DFT results

| compound | symmetry | case | theory | calculated VBM–CBM gap [eV] | experiment |
|---|---|---|---|---|---|
| Hf1 O8 Si3 | R3m, no. 160 | at the lattice parameters of GeSi3O8 | HSE06@PBE | 6.20 | - |
| Fe1 Pd3 | Pm-3m, no. 221 | at the lattice parameters of FeNi3 | DFT (r2SCAN) | 0.00 | unstrained Fe1 Pd3 (Fm-3m): band gap 0 eV (a metal, no gap) |
| Br3 Cs1 Mg1 | P63/mmc, no. 194 | at the lattice parameters of CsCdBr3 | DFT-PBE | 3.88 | - |
| K2CaH2Br2 | P4/mmm | - | WC | 3.39 | - |